PuB2C [R-3m], neutral Pu-site vacancy (15-fold site), 24-atom supercell, referenced to the pure elements | PBEsol | E_form: 5.1 eV
Hf3AlCN [P-3m1], neutral Hf-site vacancy (next to 6 N), 48-atom supercell, referenced to the pure elements | HSE06 (remark: doubtful: it includes the strain energy of another functional's geometry) | E_form: 2.5 eV
MgZrPd [P31m], neutral Pd-site vacancy (9-fold site), 27-atom supercell, referenced to the pure elements | r²SCAN+D3(BJ)+SOC (remark: doubtful: it includes the strain energy of another functional's geometry) | E_form: 3.0 eV
Cd7S3SeTe3 [R3m], neutral Te-site vacancy (site 3 of 3), 42-atom supercell, referenced to the pure elements | HSE06 (remark: doubtful: it includes the strain energy of another functional's geometry) | E_form: 2.4 eV
Ti3Mo2Ni [P4/mmm], neutral Mo-site vacancy, 24-atom supercell, referenced to the pure elements | PET-OMat-S (machine-learned potential) | E_form: 1.7 eV
Si6C5Ge [Pm], neutral C-site vacancy (site 4 of 5), 24-atom supercell, referenced to the pure elements | LDA (remark: doubtful: it includes the strain energy of another functional's geometry) | E_form: 2.9 eV
NbWTi2O8 [Cmm2], neutral O-site vacancy (site 4 of 4), 24-atom supercell, referenced to the pure elements | PBEsol | E_form: 5.5 eV
HfNbN2 [P-6m2], neutral N-site vacancy (next to 3 Hf and 3 Nb), 48-atom supercell, referenced to the pure elements | r2SCAN | E_form: 3.2 eV